Calculated properties

With r²SCAN, we obtain for Fe5Al3 in No. 65 (+1.5% uniaxial strain along [001]) (remark: doubtful: it relaxed to a cell whose proportions differ from the given one's by over 8%) a R(589 nm) of 50.23 %, an index of refraction n for 589 nm light of 2.970, an imaginary part of the refractive index at 589 nm of 2.848, an index of refraction n for 193 nm light of 1.859 and an imaginary part of the refractive index at 193 nm of 2.029.

With HSEsol, we obtain for Ti3VCrN5 in R3m a density of states N(E) averaged over approximately EF ± 0.2 eV of 0.214 states/eV per atom, a spin polarisation of the electronic states near the Fermi level of -35.04 % and a largest atomic spin magnetic moment of 2.474 Bohr magnetons.

Calculations on LiCd2GaS4 in No. 82 with r²SCAN yield a direction-averaged hole mass mh (harmonic mean) of 0.538 m₀.

Calculations on TiMo4In in No. 216 with AM05 yield a density of states N(E) averaged over approximately EF ± 0.2 eV of 0.855 states/eV per atom.

Calculations on SrCaY4O8 in F-43m (-0.8% biaxial strain in the (001) plane) with PET-MAD-S 1.6 (machine-learned potential) yield a strain energy of 0.924 meV per atom and a ⟨σ∥⟩ (tension positive) of -1.113 GPa.

With r²SCAN, we obtain for hexagonal VSi2 (+1% uniaxial strain along [0001]) a density of states N(E) averaged over approximately EF ± 0.2 eV of 0.564 states/eV per atom, a strain energy of 1.791 meV per atom and an applied uniaxial stress (σ > 0 for tension) of 4.366 GPa.

With GGA-PBEsol, we obtain for ordered Cd0.5Hg0.5S0.5Te0.5 in No. 156 (+1.5% biaxial strain in the (11-20) plane) a strain energy of 2.587 meV per atom and a ⟨σ∥⟩ (tension positive) of 1.029 GPa.

Calculations on CN2OSe2 in P212121 (at 2 GPa) with sX-LDA yield a theoretical band-gap energy of 1.10 eV.

Calculations on CoNiIn2 in P3m1 with rSCAN (remark: doubtful: it relaxed to a cell whose proportions differ from the given one's by over 8%) yield an atomic volume of 17.7 A^3/atom.

With GGA-PBEsol, we obtain for In2CS in No. 122 (+4.5% uniaxial strain along [110]) an atomic volume of 20.7 A^3/atom.

With GGA-PBEsol, we obtain for Mn3CoPtNi5 in No. 6 an atomic volume of 11.6 A^3/atom.

Calculations on HfZrTaSe6 in R3 with rev-vdW-DF2 yield an E_form of -1.15 eV per atom.